| crystal | symmetry | functional | remark | result |
|---|---|---|---|---|
| Si1−xGex (x = 0.875)/In0.25Ga0.75P0.5Sb0.5 heterojunction on In0.25Ga0.75As(110) | - | HSE06 with spin–orbit coupling | - | hole barrier from the first layer into the second 0.218 eV; theoretical first layer's gap 0.392 eV; theoretical second layer's gap 1.08 eV |
| Im-3m Fe(100) on Fm-3m MgS(100) | - | r²SCAN+rVV10 with HSE06 band edges | this method failed a lab check: a barrier's change between two metals on one substrate | electron barrier 0.715 eV; hole barrier 3.12 eV |
| Ni3Sn4(001)/BaZrO3(100) stack | - | r²SCAN+rVV10 | this method failed a lab check: work of separation | work of separation 0.908 J/m² |
| P63/mmc Zr(0001) on F-43m AlSb(111)B, fit 2 | - | r²SCAN+rVV10 | this method failed a lab check: work of separation | work of separation 3.01 J/m² |
| monolayer antimonene on MoSi2(110) | - | r²SCAN+rVV10 | - | unrelaxed work of separation 1.30 J/m²; spacing 2.64 Å; work function of the contact 4.14 eV; change of vacuum level on adding the sheet -0.0617 eV |
| P-3m1 HfS2(0001) on R3m InSe(0001) | - | r²SCAN+rVV10 | - | work of separation 0.239 J/m²; shortest distance across 3.49 Å; interface dipole 0.0967 eV |
| Zn2SnGeN4 | Pmn21 | HSE06 hybrid DFT | - | complexity factor of the electrons in HSE06 1; electron mass in HSE06, in the lightest direction 0.17 mₑ; electron mass in HSE06, in the heaviest direction 0.20 mₑ; least vertical distance from the electrons' band to the next, near its edge, in HSE06 2.21 eV; assured complexity factor of the electrons in HSE06 1; assured density-of-states mass of the electrons in HSE06 0.17 mₑ |
| P4/nmm HfSiS(001) on F-43m BeS(100) | - | r²SCAN+rVV10 | - | shortest distance across 2.27 Å; interface dipole -0.410 eV |
| InxGa1−xAs (x = 0.9375)/In0.75Al0.25As0.5P0.5 heterojunction on InAs(001) | - | HSE06 with spin–orbit coupling | - | electron barrier from the first layer into the second 0.546 eV; hole barrier from the first layer into the second 0.174 eV; theoretical first layer's gap 0.277 eV; theoretical second layer's gap 0.997 eV |
| R-3m RbSmSe2(10-11) on F-43m GaAs(110) | - | r²SCAN+rVV10 | - | work of separation 0.192 J/m²; shortest distance across 3.34 Å; interface dipole -0.730 eV |
| AlPO4(0001)/MoSe2(0001) stack | - | r²SCAN+rVV10 | - | work of separation 0.302 J/m²; shortest distance across 2.83 Å; interface dipole 0.687 eV |
| titanium monosilicide | Cmcm, orthorhombic | r2SCAN meta-GGA | - | volume 15 Å³/atom |
| BeO(0001)A/LiO(0001) stack | - | r²SCAN+rVV10 | - | work of separation 1.59 J/m²; shortest distance across 1.84 Å; interface dipole 1.47 eV |
| δ-NbN(100) deposited on LiBr(100) | - | r²SCAN+rVV10 with HSE06 band edges | this method failed a lab check: a barrier's change between two metals on one substrate | electron barrier 2.32 eV; hole barrier 3.82 eV |
| C2Ta3 | Fddd, orthorhombic | r2SCAN meta-GGA | - | shear modulus 133 GPa; Young's modulus 343 GPa |
| Rb2PbCl6(111)/Cs2SnCl6(111) stack | - | r²SCAN+rVV10 | - | work of separation 0.309 J/m²; shortest distance across 3.60 Å; interface dipole 0.318 eV |